Within PBEsol on HSE06 geometries, interstitial N in zinc-blende GaAs in F-43m (charge 0, spin 1/2, about C2v symmetry, nucleus: As with 4 Ga at 2.43 to 2.46 Å, 3.67 Å from the atom with the most spin, mean of 4 alike) is found to have a quadrupole coupling eQVzz/h of ⁷⁵As of 13.5 MHz and a net spin on the atom (in its Voronoi cell) of 0.025 electrons. Within r²SCAN on HSE06 geometries, substitutional N on the O site next to substitutional As on the Si site in alpha-quartz silica in P3221, #154 (charge -1, spin 1/2, about C1 symmetry, nucleus: As with 1 N at 1.70 Å and 3 O at 1.80 to 1.95 Å, part of the defect and with the most spin) (remark: this charge is never the stable one) is found to have a quadrupole coupling eQVzz/h of ⁷⁵As of -200 MHz and a net spin on the atom (in its Voronoi cell) of 0.369 electrons.